Calculated properties

Formula	Theory	Result
AlAs(110) (F-43m)/CuGaS2(101) (I-42d)	r2SCAN+rVV10 with HSE06 band edges	valence band offset of AlAs with respect to CuGaS2 0.0599 eV; conduction band offset of AlAs with respect to CuGaS2 -0.144 eV
RbAlF4(001) (P4/mbm)/PbTe(100) (Fm-3m)	r2SCAN+rVV10 with HSE06 band edges	valence band offset of RbAlF4 with respect to PbTe -3.04 eV; conduction band offset of RbAlF4 with respect to PbTe 6.23 eV